gaseous WOCl4(PMe3) was studied in PBE0-D3(BJ), where its W-O bond length (central atom to ligand) equals 1.688 Å, its minimum W-Cl distance from the central atom to a ligand equals 2.271 Å, its upper end of the range of central W to ligand Cl distances equals 2.455 Å, its W-P bond length (central atom to ligand) equals 2.594 Å, its q_IAO of the central W equals 1.43 e and its QTAIM atomic charge q(W) at the central atom equals 2.60 e.